First-principles data

[DFT (PBEsol)] RuPtP, (110) slab, about 8 Å thick, with Au for the outermost Pt: calculated band gap = 0.0 eV
[OFR2] rhombohedral Sr3MgAl8 (space group R3m, no. 160), Sn atom occupying an Al lattice site (Sn_Al) (site 2 of 4), 1 in 32 (remark: doubtful: it includes the strain energy of another functional's geometry): substitutional energy = -0.4 eV
[r²SCAN+D3(BJ)] monoclinic InGa5TeSe5 (space group Cm, no. 8), two-dimensional crystal, 2 layers (remark: doubtful): electron affinity = 3.8 eV
[r2SCAN meta-GGA] tetragonal BaPdP (space group I4_1md, no. 109), (110) facet, 12.4 Å film: γ_surf = 0.7 J/m^2
[DFT (PBEsol)] hexagonal HfZr2 (space group P6/mmm, no. 191), (11-20) facet, 9.9 Å film: DOS within ~0.2 eV of E_F = 1.328 states/eV per atom
[DFT (PBEsol)] orthorhombic HfCoSi3 (space group Cmmm, no. 65), (100) facet, 3.8 Å film: DOS within ~0.2 eV of E_F = 0.831 states/eV per atom
[DFT (PBEsol)] MgInBi (space group F-43m), neutral Mg interstitial, 24-atom cell (remark: doubtful): net spin magnetisation per cell = 0.265 μ_B, largest atomic spin magnetic moment = 0.009 μ_B
[DFT (PBEsol)] triclinic Sr2Ni (space group P-1, no. 2): atomic volume = 35 Å3/atom
[DFT (PBEsol)] tetragonal AgIn5Te8 (space group P-42m, no. 111), As atom occupying a Te lattice site (As_Te) (next to 3 In), 1 in 16: substitutional energy = 0.7 eV
[r2SCAN meta-GGA] orthorhombic Ti4Ru3Cu (space group Pmmm, no. 47), Hf atom occupying a Ti lattice site (Hf_Ti) (next to 4 Cu and 4 Ru), 1 in 16: substitutional energy = 0.1 eV
[optB88-vdW] monoclinic LaYTaNbO8 (space group C2, no. 5): formation enthalpy = -3.6 eV/atom
[HISS] trigonal CsYMnBr6 (space group P312, no. 149), (11-20) facet, 7.0 Å film: ionization energy = 8.1 eV
[rSCAN] orthorhombic Ba3PbO4 (space group Amm2, no. 38): CBM effective mass = 0.85 m₀
[r²SCAN+rVV10] CoVO4 (space group C2/m), (100) surface, 5.5 Å film: calculated min. direct gap = 1.210 eV
[PET-MAD-S 1.6 (machine-learned potential)] monoclinic Ag2Zn2InGa (space group Pm, no. 6): compression modulus = 67 GPa
[r2SCAN meta-GGA] InSiTe3, two-dimensional crystal: electron affinity = 4.4 eV